First-principles data

optB88-vdW//rev-vdW-DF2 gives the reaction CH3CHCHCH2* → CH2CHCHCH2* + H* on Ru(10-11) (remark: not checked against measurements) a reaction energy E_rxn, non-interacting separate adsorbates of -0.35 eV.
HSE06 predicts that Pca2₁ Hf₀.₅Zr₀.₅O₂ with 6.25% Pb on cation sites, compensated by vacancies on 3.12% of O sites (no applied stress, random alloy modelled by one Hf₁₅Zr₁₅Pb₂O₆₂ SQS, single-domain, axis convention: 1 the longest axis, 3 parallel to P on the fluorite-referenced branch) (remark: not checked against measurements) has an elastic constant C11 of 325 GPa, an elastic constant C22 of 353 GPa, an elastic constant C33 of 350 GPa, an elastic constant C23 of 112 GPa, an elastic constant C13 of 89 GPa and an elastic constant C12 of 115 GPa.
r2SCAN+rVV10 predicts that the reaction C4H11O3Si* + H* → Si(nBu)(OH)3 at a full inhibitor layer of butyltrihydroxysilane (bound by Si(nBu)(OH)3 + H* → SiC4H11O2* + H2O; 2.8 per nm²) on OH-terminated amorphous SiO₂ (4.1 OH nm⁻²) (1.45 nm² supercell) (remark: this method missed its lab check on layers' densities and losses; one patch of a glass that a learned potential made; the slab has a lower form) has a reaction energy to the adsorbed products of 1.65 eV, a reaction energy after desorption of the gaseous product of 3.05 eV and a product desorption energy of 1.40 eV.
r²SCAN gives an interstitial hydrogen atom in MgO (defect charge of +1) (remark: such values missed their lab check, which had only other elements; the frozen core may make Mg's shifts 10 to 20% too large) an average change in magnesium 2p binding energy from its perfect-crystal value for 3 atoms 1.9 Å from the defect center (initial-state approximation) of 0.72 eV, an initial-state ΔBE(Mg 2p) vs. defect-free crystal (single atom at r = 2.7 Å from defect center) of 0.33 eV and an average change in magnesium 2p binding energy from its perfect-crystal value for 3 atoms 2.8 Å from the defect center (initial-state approximation) of 0.61 eV.
r2SCAN with semicore states predicts that an O atom (bonded to 3 In and 1 Ga at 1.85 to 2.64 Å) in reduced-density amorphous InGaZnO₄ (ρ = 5.24 g cm⁻³) (defect-free, melt-quenched sample 4) (remark: such values missed their lab check; a learned potential made the glass; the sign means little, as η is near 1) has a C_Q(¹⁷O) of 2.96 MHz.
RPBE//r2SCAN+rVV10 predicts that the removal of one surface atom as H2O(g) on initially bare monoclinic ZrO2(-111), after adsorbing 5.3 HBr per nm² (1.33 nm² cell) (remark: not checked against measurements; a rebuilt layer, which a real surface needn't reach; an upper bound) has an energy of removal at the most favourable site found, using surface ligands where any are needed of 0.66 eV.
LAK on r2SCAN geometries predicts that a hydroxyl's H at interstitial H (charge -1; with two electrons trapped on metals) in amorphous In-Ga-Zn oxide (In:Ga:Zn = 1:1:4) (remark: such values missed their lab check, which had only other elements; a learned potential made the glass; most sites may ionize in a larger cell; some sites aren't minima in HSE06; some sites include a lasting rearrangement of the glass; most sites are probably less stable than at charge +1) has an unsigned quadrupolar coupling C_Q of the ²H nucleus, average of 16 sites of 0.241 MHz, a minimum magnitude of the ²H quadrupolar coupling constant C_Q over 16 sites of 0.151 MHz, an upper end of the range of ²H C_Q magnitudes at 16 sites of 0.295 MHz and a 1σ dispersion in the magnitude of C_Q (e²qQ/h) for ²H over 16 sites of 0.047 MHz.
r2SCAN+rVV10 predicts that P42/nmc tetragonal ZrO₂, Sr on 3.12% of cation sites, compensating O vacancies on 1.56% of O sites (unstressed, disorder represented by a single Zr₃₁SrO₆₃ quasirandom cell) has an average volume per cation of 33.82 Å3.
r2SCAN on HSE06 geometries predicts that interstitial H in zinc-blende SiGe (F-43m) (an ordered alloy, charge 0, spin 1/2, about C3v symmetry, nucleus: Si with 1 H at 1.58 Å and 4 Ge at 2.39 to 2.75 Å, 2.75 Å from the atom with the most spin) (remark: this charge is never the stable one; probably depends on the cell's size; sensitive to the k-mesh) has a ∫(ρ↑ − ρ↓) dV over the atom's Voronoi cell of 0.022 electrons.
PBEsol molecular dynamics gives one impact of a neutral 25 eV H atom on bare monoclinic HfO₂(1̄11) slab (incident along the normal, aimed at a point 0.1 Å from the highest Hf atom, on a line that passes 1.69 Å from O at the top and 0.10 Å from Hf 0.9 Å below the top, slab at 0 K) (remark: not checked against measurements; one trajectory, not a mean) an outgoing kinetic energy of the scattered hydrogen projectile of 24.47 eV and a retained energy fraction of reflected H of 97.9 %.
HSE06 gives wurtzite GaN with Sr on 25% of the cation sites and Ge on 25% of the cation sites (stress-free, one quasi-random Ga24Sr12Ge12N48 cell) (remark: the same calculation in r2SCAN+rVV10 missed its lab check) a high-frequency dielectric constant perpendicular to the c axis of 5.43 and a high-frequency dielectric constant parallel to the c axis of 5.44.
CCSD(T)//ωB97X-D3(BJ) gives the H⁻ + Pb channel in DEA to gaseous PbH (remark: not checked against measurements; an atom's spin-orbit lowering may be too small) a thermochemical threshold at 0 K of 1.22 eV.